Simulation summary

Cr-Rh-Pt compound CrRhPt2 [P4/mmm]; r2SCAN (remark: the magnetic order is undecided); magnetic moment per atom 0.59 μB/atom
strontium iron chromium oxide (Sr2FeCrO5) [P-6m2]; r²SCAN+U; magnetic moment per atom 0.00 μB/atom
MnB2O4 [Pbcn]; r²SCAN+U+rVV10; magnetic moment per atom 0.00 μB/atom
barium cobalt tin nitride (BaCo2SnN2) [P21/c]; r2SCAN; magnetic moment per atom 0.00 μB/atom
Ni5GeO4(BO3)2 [C2/c]; r²SCAN+U; magnetic moment per atom 0.00 μB/atom
manganese cobalt phosphide (Mn3CoP3) [P21/m]; r²SCAN+rVV10; magnetic moment per atom 0.44 μB/atom
PdRuMoO6 [P-1]; r2SCAN; magnetic moment per atom 0.01 μB/atom
B4 ZnO; r2SCAN; magnetic moment per atom 0.00 μB/atom [observed: ZnO (P63mc): saturation moment per atom = 0.0045 μB (298 K, defect-induced magnetism, 480 nm thick film, maximum versus thickness; bulk is diamagnetic, SQUID magnetometry)]
C42H22O2N6S8 [P-1]; HSE06+D3; magnetic moment per atom 0.00 μB/atom
Cs10CrAs14O4I2 [P1]; r²SCAN+rVV10; magnetic moment per atom 0.00 μB/atom
magnesium tantalum oxide (Mg2Ta2O5) [P-3m1]; r2SCAN; magnetic moment per atom 0.00 μB/atom
InSnBSe5 [P-1]; r²SCAN+rVV10; magnetic moment per atom 0.00 μB/atom
Sn3Si3Bi [P1]; r2SCAN; magnetic moment per atom 0.00 μB/atom
Sn3(PO4)P [P3]; r²SCAN+rVV10; magnetic moment per atom 0.00 μB/atom
BaTeO2(SO4) [P21/c]; r2SCAN; magnetic moment per atom 0.00 μB/atom
potassium iron selenide (KFe2Se3) [Cmcm]; r²SCAN+rVV10; magnetic moment per atom 0.00 μB/atom
manganese zinc gallium phosphide (MnZn2Ga2P4) [I-42m]; r²SCAN+rVV10; magnetic moment per atom 0.00 μB/atom
barium vanadium oxide (BaV8O20) [P2]; r²SCAN+U; magnetic moment per atom 0.00 μB/atom
holmium iron carbide (HoFeC2) [Cc]; r2SCAN (remark: 4f moments left out); magnetic moment per atom 0.00 μB/atom
mercury nickel oxide (HgNi3O4) [R-3m]; r²SCAN+U; magnetic moment per atom 0.00 μB/atom
nickel gallium fluoride (NiGaF5) [C2]; r²SCAN+U; magnetic moment per atom 0.00 μB/atom
bismuth cobalt aluminum oxide (Bi7CoAl4O18) [P1]; r²SCAN+rVV10; magnetic moment per atom 0.00 μB/atom
zirconium oxide (ZrO2) [P63/mmc]; r2SCAN; magnetic moment per atom 0.00 μB/atom
Co3B [I-4]; r2SCAN; magnetic moment per atom 1.13 μB/atom [observed: Co3B (Pnma): saturation moment per atom = 0.84 μB (printed per 3d atom)]